formula; space group; method; remark; result
Li2NiO2; #164; Boltzmann equation in r2SCAN+U; without scattering by spins; "r2SCAN+U Boltzmann-transport phonon thermal conductivity anisotropy factor (highest/lowest direction) at T = 300 K 1.48; lattice thermal conductivity along the least conductive direction at 300 K (BTE, r2SCAN+U) 9.46 W/(m K); average lattice thermal conductivity at 300 K from the Boltzmann transport equation with r2SCAN+U 12.47 W/(m K); average κ_lat (r2SCAN+U, 300 K, grain size 50 nm) 7.2 W/(m K)"
beryllium ferrite (BeFe2O4); #62; Boltzmann equation in r2SCAN+U; without scattering by spins; "r2SCAN+U Boltzmann-transport phonon thermal conductivity anisotropy factor (highest/lowest direction) at T = 300 K 1.55; lattice thermal conductivity κ_l along the lowest-conductivity direction, calculated with r²SCAN+U at 300 K 8.10 W/(m K); average lattice thermal conductivity at 300 K from the Boltzmann transport equation with r2SCAN+U 10.71 W/(m K)"